- NiCoMg4 in C222: RPBE (remark: doubtful: it includes the strain energy of another functional's geometry) Mg2Ni–Mg2Co mixing energy (P6222 endmembers as reference) 27.34 meV atom⁻¹